crystal; case; method; remark; adsorption energy (negative if bound) [eV]
Zr(MeCp)2Me(OMe) adsorbed on α-cristobalite SiO2(101) with 4.9 single silanols per nm²; non-dissociative adsorption, θ = 0.61 nm⁻²; HSE06-D3//r2SCAN+rVV10; the same calculation in r2SCAN+rVV10 missed its lab check; -1.22
H₂O adsorbed at the bare (101̄0) face of β-Si₃N₄; non-dissociative adsorption, θ = 0.76 nm⁻²; r2SCAN+rVV10; not checked against measurements; -1.50
HfBr₄/hydroxylated m-HfO₂(1̄11), OH density 2.3 nm⁻² terminal and 2.3 nm⁻² bridging; non-dissociative adsorption, θ = 0.76 nm⁻²; rev-vdW-DF2//r2SCAN+rVV10; "not checked against measurements; at best metastable, as a reacted form is lower in r2SCAN+rVV10; a bond of the surface opens"; -2.43
AlCl₃ on H-terminated Si(111), all top-layer Si dangling bonds capped by H; non-dissociative adsorption, θ = 0.87 nm⁻²; HSE06-D3//r2SCAN+rVV10; "not checked against measurements; counts from the monomer, though the vapour can be largely dimers"; -0.82
iPrOH adsorbed on bare α-Al2O3(0001); non-dissociative adsorption, θ = 0.73 nm⁻²; HSE06-D3//r2SCAN+rVV10; -; -1.87
N₂O on Mo(110) precovered with 0.5 ML O in threefold hollow sites, (2×1) cell; non-dissociative adsorption, θ = 0.89 nm⁻²; rev-vdW-DF2; "not checked against measurements; at best metastable, as a reacted form is lower in r2SCAN+rVV10"; -0.96
N-(trimethylsilyl)dimethylamine on clean Ru(0001); non-dissociative adsorption, θ = 0.99 nm⁻²; vdW-DF2; the same calculation in r2SCAN+rVV10 missed its lab check; -0.71